{"formula": "TaCr2N", "sg": "Cmmm", "xc": "r²SCAN", "lowest optical phonon at the zone centre (negative if imaginary) [cm⁻¹]": 148.1}
{"formula": "GaIn2NSb2", "sg": "P-4m2", "xc": "r²SCAN", "lowest optical phonon at the zone centre (negative if imaginary) [cm⁻¹]": 27.58}